Simulation summary

Q: What does r²SCAN+rVV10 with PBEsol's Born charges and ε∞ give for the 8-formula-unit SrZrO3 perovskite supercell with 1 Ge substituted for Zr (stress-free, space group P-1, pseudocubic axes a ≤ b ≤ c, single domain at 0 K and fixed strain) (remark: this method missed its lab check)?
A: The minimum principal static relative permittivity is 31.1, the intermediate principal static dielectric constant is 31.5 and the static dielectric constant κ along the highest-permittivity principal axis is 51.0.

Q: What does ωB97M-V//ωB97X-D3(BJ) give for the protonolysis reaction AlF3 + CH3C(O)OH → Al(CH3C(O)O)F2 + HF in the gas phase?
A: The enthalpy change of the reaction at 298 K is -51.1 kJ/mol, the molar Gibbs energy change on reaction at 100 °C and a pressure of 1 bar is -40.3 kJ/mol, the molar Gibbs energy change on reaction at 200 °C and a pressure of 1 bar is -37.4 kJ/mol, the molar Gibbs energy change on reaction at 300 °C and a pressure of 1 bar is -34.6 kJ/mol and the molar Gibbs energy change on reaction at 400 °C and a pressure of 1 bar is -31.9 kJ/mol.

Task: estimate the RPBE on r²SCAN geometries result for Ag at an Ti site in a-TiSi (mean over sites) (remark: not checked against measurements; a learned potential made the glass; some hops differ from the host atom's; only 2 sites gave a value; sites were chosen for an easy hop of the host's atom).
Answer: impurity–vacancy binding energy with a neighboring V_Ti (positive values mean attraction) 0.23 eV

Q: What does r²SCAN give for 2H-CdSe (P6₃mc) with I substituting for 2.78% of the Se, 4.9×10²⁰ cm⁻³ (periodic array of neutral dopants, at the undoped r2SCAN+rVV10 lattice, no spin-orbit coupling) (remark: not checked against measurements)?
A: The number of free electrons donated by each dopant atom is 1.

Q: What does rev-vdW-DF2 give for the band of the antisymmetric Ti-O stretch of O bonded to three Ru and Ti (mixed with the Ru-O stretch of O bonded to three Ru and Ti; symmetric Ti-N stretch of N bonded to two C and Ti; one mode per cell) at the reacting site after the step Ti(NMe2)4 → Ti(NMe2)3* + NMe2* on Ru(0001)-(2×2)-O (hcp hollow, 1/4 ML) (1.0 nm² cell) (remark: not checked against measurements; the product may have lower forms)?
A: The surface-normal component of the infrared intensity per cell is 12 km/mol.

Q: What does r²SCAN+rVV10//rev-vdW-DF2 give for the surface step CH3OH* + Cl* → CH3O* + HCl* on an Mo(110) slab carrying 5.3 preadsorbed Cl atoms per nm² (1.12 nm² cell) (remark: the same calculation in rev-vdW-DF2 missed its lab check on clean surfaces' barriers; the layer rearranges into a higher form than its reference, and a lower one may exist)?
A: The activation barrier with respect to the separately adsorbed reactants is 1.00 eV.

Task: estimate the HSE06 result for Ga substituting for Si near the SiO2/Al0.25Ga0.75N interfaces on both polar faces (1.8 Å into the amorphous SiO2 from interface 1, the metal face, (0001), of Al0.25Ga0.75N against SiO2, at a site bonded to 4 O) (remark: one site in one model; involves a charge at which the stack's own anions bond to each other; this method missed its lab check).
Answer: effective U for charge state 0 0.25 eV

Q: What does HSE06 give for an O vacancy decorated with 2 H atoms in the interfacial region of orthorhombic Hf0.5Zr0.5O2(100) on amorphous SiO2 (5.9 Å into the orthorhombic Hf0.5Zr0.5O2 from interface 1) (remark: one site in one model; not checked against measurements)?
A: The binding energy (positive if bound) relative to 2 separate atoms of interstitial H 6.2 Å into the orthorhombic Hf0.5Zr0.5O2 (Fermi level at mid-gap of orthorhombic Hf0.5Zr0.5O2) is 0.35 eV and the binding energy (positive if bound) relative to 2 separate atoms of interstitial H 6.2 Å into the orthorhombic Hf0.5Zr0.5O2 (Fermi level at the CBM of orthorhombic Hf0.5Zr0.5O2) is 0.31 eV.

Task: estimate the rev-vdW-DF2 result for the band of the symmetric N-H stretch of weakly hydrogen-bonded NH2 bonded to Si (2 modes per cell) at the reacting site after the step N-H* + SiPh(OMe)3 → N-SiPh(OMe)2* + MeOH on β-Si3N4(0001) with 6.0 NH2 and 6.0 NH per nm² (1.5 nm² cell) (remark: not checked against measurements; the product may have lower forms).
Answer: surface-normal component of the infrared intensity per cell 14 km/mol

Task: estimate the LAK on r²SCAN geometries result for an O atom (bonded to 1 In and 3 Zn; 3.43 Å from the defect) at an O vacancy holding one H (charge +1; as H on metal; the missing O was bonded to 3 In and 1 Zn; nearest metals In at 2.0 Å, Zn at 2.3 Å, In at 2.4 Å, In at 2.5 Å and Zn at 2.8 Å) in amorphous In-Ga-Zn oxide (In:Ga:Zn = 2:1:3) (remark: such values missed their lab check; a learned potential made the glass).
Answer: electric quadrupole coupling constant C_Q of the O-17 nucleus 2.50 MHz

Q: What does HSE06+D3(BJ) give for Mo on Si's site near the interface of amorphous SiO2 on monolayer MoS2 (5.3 Å into the amorphous SiO2 from interface 2, at a site bonded to 4 O, Fermi level at the VBM of monolayer MoS2, against bcc Mo and Si) (remark: one site in one model; a hybrid's energy for a metal is a doubtful reference; not checked against measurements)?
A: The defect formation energy E_f for q = +1 is 4.73 eV and the defect formation energy E_f for q = 0 is 5.43 eV.

Q: What does LAK on r²SCAN geometries give for an O atom (bonded to 1 In and 2 Ga; 3.09 Å from the defect) at an O vacancy (charge 0; the missing O was bonded to 1 In, 1 Ga and 1 Zn; nearest metals Ga at 1.6 Å, Zn at 1.6 Å, In at 1.9 Å, Ga at 3.5 Å and Ga at 3.6 Å) in a-InGaZnO4 cooled at a rate of 3 × 10¹² K/s (remark: such values missed their lab check; a learned potential made the glass)?
A: The electric quadrupole coupling constant C_Q of the O-17 nucleus is 5.47 MHz.